First-principles data

When Mg2GeSiP4 [I-4, No. 82] is calculated with HSE06 hybrid DFT, the mass per unit volume is 2.649 g/cm³, the average distance from each atom to its closest neighbor is 2.333 Å, the cell parameter a is 5.740 Å, the unit-cell parameter c is 10.39 Å and the mean Ge-site bond distance (CN = 4) is 2.331 Å. Experiment gives unstrained BaSi2 (orthorhombic BaSi2 type, Pnma) a density of 3.54 g/cm³. We ran r2SCAN meta-GGA on SrSi2-type barium disilicide (ε_biax = -2.4% in the (001) plane) and found that its mass per unit volume is 4.316 g/cm³, its average distance from each atom to its closest neighbor is 2.722 Å, its minimum distance from Si to its nearest neighbors is 2.419 Å, its longest Si–X distance (X = first-shell neighbor) is 2.436 Å and its out-of-plane strain ε⊥ for the (001) orientation is 2.101 %.